Within PBE, Ti$_3$CN$_2$ (P$\bar{3}$m1) (+1% equibiaxial strain in (0001)) (remark: without LO-TO splitting) is found to have a highest-frequency Γ mode without LO–TO splitting of 630 cm^-1.
K2NiF4-type barium orthostannate (-2.4% equibiaxial strain in (001)) was studied in PBE (remark: without LO-TO splitting), where its highest-frequency Γ mode without LO–TO splitting equals 646 cm^-1.
Within LDA, ZrSiC$_2$ (P$\bar{6}$m2) (remark: without LO-TO splitting) is found to have a highest-frequency Γ mode without LO–TO splitting of 806 cm^-1.
the indium gallium arsenide InGaAs$_2$ (P3m1) (at the lattice parameters of InGaSb$_2$) was studied in PBEsol (remark: without LO-TO splitting), where its highest-frequency Γ mode without LO–TO splitting equals 179 cm^-1.